Simulation summary

Formula  Symmetry  System  Functional  Remark  Result
tetragonal Cr3WSb8  P422  -  GGA-PBEsol  -  average volume per atom 19.9 A^3/atom
hexagonal Zr3W3Ge2Si  P-62m  -  MACE-MPA-0 (machine-learned potential)  -  formation energy -0.53 eV/atom
tetragonal Rh2ZnGe  P4/mmm  -  LDA  -  average volume per atom 13.1 A^3/atom
monoclinic Ti2PtS4Se2  C2/m  cell parameters taken from Sn2PtS4Se2  rVV10  -  lowest zone-center optical phonon frequency (negative if imaginary) -47.39 cm-1
monoclinic InGa2Al3As4Sb2  Cm  uniaxial [100] strain of -3%  PBEsol+D3(BJ)  doubtful: the gap is so narrow that the bands may be crossed or inverted  computed direct band gap 0.101 eV
cubic NbVTa2  Fm-3m  -  MACE-MPA-0 (machine-learned potential)  -  lowest zone-center optical phonon frequency (negative if imaginary) 110.2 cm-1
Na2AgP  Cmcm  -  GGA-PBEsol  -  average volume per atom 21.2 A^3/atom
TlGeSbBr6  P312  -  HSE06  -  formation energy -0.74 eV/atom
rhombohedral La2SbTe  R3m  -  PET-MAD-S 1.6 (machine-learned potential)  -  formation energy -1.67 eV/atom
monoclinic Au2HgSiS3Te  Cm  under biaxial strain of +1.5% in the (001) plane  GGA-PBEsol  without LO-TO splitting  highest phonon wavenumber at q = 0 (without LO–TO splitting) 495 cm-1
hexagonal Zr3V3SiAs2  P-62m  cell parameters taken from Zr3Ti3SiAs2  r²SCAN  -  magnetic moment 0.48 Bohr magnetons per atom
Mg2CdZnSeS3  Pm  -  HSE06  -  computed band gap Eg 3.01 eV
rhombohedral CsOsF6  R-3m  sheared by +1.2% between the [1-100] and [11-20] axes  HSE06  -  computed band gap Eg 3.70 eV
tetragonal Cs3Ag2Br  P4/mmm  -  HSE06  -  lowest zone-center optical phonon frequency (negative if imaginary) 24.54 cm-1
monoclinic FePS  P21/c  -  GW (G0W0@HSE06)  -  computed direct band gap 1.436 eV
TiAu2  I4/mmm  -1.2% biaxial strain in the (100) plane  HSE06  -  DOS near EF (about ±0.2 eV) 0.323 states/eV per atom; spin polarization near EF 33.61 %; maximum local spin moment 0.696 μB; ΔE vs. the undeformed cell 0.524 meV atom⁻¹; mean in-plane stress σ∥ (positive = tensile) -0.624 GPa
monoclinic ordered Zn0.4Cd0.6S0.6Te0.4  C2  -  GGA-PBEsol  -  average volume per atom 25.5 A^3/atom
In2S3  R-3c  -  GGA-PBEsol  -  lowest zone-center optical phonon frequency (negative if imaginary) 62.05 cm-1; κl,avg (300 K) 3.703 W/mK; lattice thermal conductivity perpendicular to the c axis at 300 K 3.443 W/mK; lattice thermal conductivity parallel to c (300 K) 4.224 W/mK; average lattice thermal conductivity of the isotopically pure crystal at 300 K 3.708 W/mK
orthorhombic ordered Mg0.75Zn0.25O  Cmmm  -  PBE0-1/3  -  computed band gap Eg 6.88 eV
tetragonal Ba2TiS2Se2  I4/mmm  -  HSE06  -  computed band gap Eg 0.51 eV
MoHfFeAl  P4mm  -  MS2  -  magnetic moment 0.36 Bohr magnetons per atom
monoclinic Zr2TiPtSi4  Pm  -  AM05  doubtful: the average over energy may be far from the value at the Fermi level itself, and can even change the other way  DOS near EF (about ±0.2 eV) 0.423 states/eV per atom
rhombohedral Pb3SnO6  R-3  -  r²SCAN  -  hole effective mass (harmonic mean over directions) 1.356 mₑ; isotropic shear modulus μ (Hill approximation) 53.37 GPa; VRH-averaged elastic modulus E 138.5 GPa; C11 198.8 GPa; C12 103.0 GPa
rhombohedral In3Ga2Al2P7  R3m  -  LDA  -  computed band gap Eg 0.96 eV
TiIr3  P63/mmc  -  MACE-MPA-0 (machine-learned potential)  -  C44 104.6 GPa; isotropic Poisson ratio (VRH) 0.306; longitudinal sound velocity vl (polycrystalline) 5.237 km/s; transverse acoustic velocity vT in polycrystalline form 2.771 km/s; Debye temperature from elastic wave velocities 378.5 K
orthorhombic Pt5Al3  Cmmm  -  EAM (force field)  doubtful: it relaxed to a cell whose proportions differ from the given one's by over 8%  lowest zone-center optical phonon frequency (negative if imaginary) 67.61 cm-1
tetragonal Ti2VPd  P42/mmc  -  OFR2  -  formation energy -0.28 eV/atom
cubic Rb2SCl6  Fm-3m  -  PET-MAD-S 1.6 (machine-learned potential)  -  bulk modulus 15 GPa
Li5AgCu4  Cmmm  -1.5% uniaxial strain along [100]  HSE12  -  average volume per atom 14.3 A^3/atom
trigonal ordered BeHg0.5Zn0.5S2  P3m1  -  PBEsol+U  -  computed band gap Eg 1.02 eV
InGa3Sb4  P-43m  -  PET-OMat-S+D3(BJ) (machine-learned potential)  -  lowest zone-center optical phonon frequency (negative if imaginary) 37.06 cm-1; κl,avg (300 K) 11.78 W/mK; average lattice thermal conductivity of the isotopically pure crystal at 300 K 11.89 W/mK
tetragonal CaPtSiGe2  I4mm  -  HSE06  without LO-TO splitting  highest phonon wavenumber at q = 0 (without LO–TO splitting) 372 cm-1